Calculations on In3BiSe (P2_1/m) with r2SCAN+rVV10 yield a shortest In–Se distance of 2.77 Å, a closest In–In contact distance of 2.81 Å and a shortest In–Bi distance of 2.95 Å.